Calculations on sodium replacing gallium (Na_Ga) in monoclinic gallium sesquioxide (Ga(oct) site, charge state 0, [defect] = 1 × 10²⁰ cm⁻³, axes labelled so that b < c < a) with HSE06 (partly with r2SCAN force constants) + T-matrix and Boltzmann transport (remark: the same calculation in r2SCAN missed its lab check; rough, as an atom is too loosely held to be harmonic) yield a lattice thermal conductivity κ_lat in the [100] direction at 300 K of 7.59 W/m-K, a lattice contribution to the thermal conductivity along [010] at 300 K of 12.5 W/m-K and a lattice thermal conductivity perpendicular to the ab plane at 300 K of 9.76 W/m-K.

Calculations on an ordered substitutional alloy with Li occupying 1/16 of the W sites in wolfram in No. 229 (W15Li cell in Pm-3m, no net charge, uniaxial-stress tension in [100], other stress components zero) with DFT-PBEsol (remark: not checked against measurements; earlier instabilities weren't tested) yield a theoretical tensile strength, taken at the first true-stress peak of 26.3 GPa, an engineering tensile strain at peak stress of 15 % and a solute-induced relative change in the host's ideal strength in tension of -12.0 %.

Calculations on an O atom (bonded to 3 In and 1 Zn; 2.27 Å from the defect) at interstitial H (charge +1; as a hydroxyl; nearest metals Zn at 2.4 Å, In at 2.6 Å, Zn at 2.8 Å, In at 2.9 Å and In at 2.9 Å) in amorphous InZnO_x (In/Zn = 2/1) with DFT-r2SCAN (remark: such values missed their lab check; a learned potential made the glass) yield a C_Q(¹⁷O) of 2.13 MHz and an electric field gradient asymmetry parameter of 0.52.

Calculations on one impact of a neutral 50 eV Ar atom on Si(100)-(2×1), with one H on each dimer atom (incident at 55° from the normal, on a line that passes 1.74 Å from H 1.4 Å above the top and 0.54 Å from H 1.4 Å above the top, slab at 0 K, depths below the host's highest atom, negative above it) with r2SCAN molecular dynamics (remark: one trajectory, not a mean) yield a potential energy change at 0.8 fs of 0.00 eV, a potential energy change at 5 fs of 0.06 eV, a potential energy change at 9.2 fs of 0.31 eV, a potential energy change at 13.4 fs of 0.71 eV, a potential energy change at 17.6 fs of 0.78 eV and a potential energy change at 21.9 fs of 0.77 eV.

Calculations on the gas-phase dissociation MgCp(iPr)⁻ → Mg(iPr)⁻ + Cp with ωB97M-V//ωB97X-D3(BJ) (remark: not checked against measurements; the ion is at best metastable) yield a dissociation energy (T = 0 K) of 2.58 eV.

Calculations on the product complex of the gas-phase ligand exchange Cu(dmap)2 + AlCl3 → Cu(dmap)Cl + Al(dmap)Cl2 (doublet; dmap: 1-dimethylamino-2-propoxide) with ωB97X-D3(BJ) yield a length of the Cu–O bond that is cleaved in the reaction of 1.94 angstrom, a Cu-O Mayer bond order (bond broken by the reaction) of 0.41, a length of the Al–Cl bond that is cleaved in the reaction of 4.74 angstrom, an Al-Cl Mayer bond order (bond broken by the reaction) of 0.00, a r(Cu–Cl) for the bond made in the reaction of 2.19 angstrom and a Mayer bond order of the new Cu–Cl bond made by the reaction of 0.90.

With r2SCAN+rVV10//rev-vdW-DF2, we obtain for N2H4(ads) → 2 NH2(ads) on Rh(111) with 11.9 preadsorbed F atoms per nm² (1.01 nm² of surface per periodic cell) (remark: the same calculation in rev-vdW-DF2 missed its lab check on clean surfaces' barriers; the slab's lower magnetic state isn't used) an activation energy from the adsorbed reactant of 2.26 eV and a change in transition-state energy from the clean surface, with both energies relative to the gas of 0.02 eV.

With rev-vdW-DF2//r2SCAN+rVV10, we obtain for the etch step CH3Cl(g) → CH3 (near the surface, with no covalent bond to it) + Cl (on 3 Mo) (CH3Cl breaking its C-Cl bond) on MoS2 monolayer missing one top S in every 16 (computational cell spanning 1.40 nm² in the surface plane) (remark: not checked against measurements) an E_ads = E(surface + reactant) − E(surface) − E(reactant) of -0.28 eV, an energy of reaction (infinitely separated reactants to product) of 0.49 eV and a reaction energy of the same dissociation, from separated reactants to the lowest product found (bonding may differ from the equation) of -0.11 eV.

With r2SCAN + Landauer transport, we obtain for Zn at the Σ5 (310)[001] symmetric tilt grain boundary in bcc Mo (substituting for Mo, 3.19 solute atoms per nm²) (remark: this method missed its lab check on pure metals' clean boundaries; may not be converged) an increase in resistance-area product over the clean boundary of 0.264 fΩ m², an AR of 0.932 fΩ m², a R̄ of 53.4 % and a specific Landauer conductance (per unit area) of 0.5724 ×10¹⁵ S/m².

With PBEsol on r2SCAN+rVV10 geometries, we obtain for a wurtzite-phase Al0.67Sc0.33N(0001) layer between two platinum (111) contacts held at the same potential (8 cation planes thick, ordered alloy with zigzag chains of the rarer cation, fcc Pt strained to fit the film, abrupt single-domain model, with Hf in place of all the outermost cations at its top interface, polarized toward the top interface) (remark: not checked against measurements) an n-type Schottky barrier shift at the top interface with respect to the stoichiometric case of -1.13 eV.

With r2SCAN on r2SCAN+rVV10 geometries, we obtain for an F atom (bonded to 2 Cu of the surface; one of 2 alike) of reacted NF3 (split into FN (on Cu) and 2 × F (on Cu)) on bare (100)-oriented copper surface (surface concentration Γ = 0.99 nm⁻²) (remark: other products may be lower) a ground-state partial charge on F from Bader analysis of -0.69 e, a net Bader charge of the core-ionized fluorine atom, core-hole charge included of -0.04 e and a core-hole-induced increase in the adsorbate's Bader electron count (overestimates CT) of 0.40.

Calculations on tin replacing niobium (Sn_Nb) in ferroelectric lithium metaniobate with DFT-r2SCAN yield a d_NN(Sn–O) at q = +2 of 1.99 angstrom, an off-centre displacement of the Sn atom at charge +2 of 0.24 angstrom, a d_NN(Sn–O) at q = +1 of 1.99 angstrom and an off-centre displacement of the Sn atom at charge +1 of 0.15 angstrom.

With rev-vdW-DF2//r2SCAN+rVV10, we obtain for the removal of one surface atom as YBr3(g) on bixbyite Y2O3(111) with 3.1 bridging OH nm⁻², after Br substitution of 2.1 OH nm⁻² (simulation cell with a 1.94 nm² cross-section parallel to the surface) (remark: not checked against measurements; an upper bound) an E_rem, lowest value among the sites found, any ligands sourced from the surface of 11.27 eV.

With LAK ΔSCF on r2SCAN geometries, we obtain for the nearest metal to an H on metal at an O vacancy holding two H (charge 0) in low-density amorphous InGaZnO4 (4.75 g/cm³) (remark: not checked against measurements; a learned potential made the glass; some sites include a lasting rearrangement of the glass) a ΔE_B(Ga 2p) relative to the Ga average in the defect-free film (mean of 8 sites where the atom is Ga) of 0.01 eV, a Ga 2p XPS binding-energy shift from the element's average in the defect-free film (lowest of 8 sites occupied by Ga) of -0.22 eV, a ΔBE(Ga 2p) relative to the Ga mean in the defect-free film (max of 8 Ga sites) of 0.29 eV, a 1-standard-deviation spread of the Ga 2p XPS chemical shift over the 8 sites at which that atom is gallium of 0.19 eV, a ΔE_B(In 3d) relative to the In average in the defect-free film (mean of 6 sites where the atom is In) of 0.15 eV and an In 3d XPS binding-energy shift from the element's average in the defect-free film (lowest of 6 sites occupied by In) of -0.12 eV.

Calculations on a C atom (in C5HF4O2; bonded to 2 C and O, and to Ti of the surface) of reacted hexafluoroacetylacetone (enol) (split into C5HF4O2 (on Ti), 2 × F (on Ti) and H (on Ti)) on bare Ti(0001) (coverage 0.84 per nm²) with PBEsol ΔSCF on r2SCAN+rVV10 geometries (remark: its lab check passed, but had no case like this; other products may be lower) yield a BE(C 1s) relative to the Fermi edge with single-line experimental calibration of 286.46 eV.

With r2SCAN+rVV10, we obtain for the reaction Al-O + NH3 → Al-NH2 + H-O of one molecule with one Al-O bond in vitreous LaAlO3 (at one 1.78 Å bond picked for a low transition state and for a low product, with the attacked Al bonded to 4 O, and the leaving O to 3 Al and 1 La at angles of 91°, 92° and 175° to the bond) (remark: not checked against measurements; a learned potential made the glass; the search is unsure in glasses with a metal) a relative energy ΔE of the reactant complex (free gas + empty glass = 0) of -0.92 eV.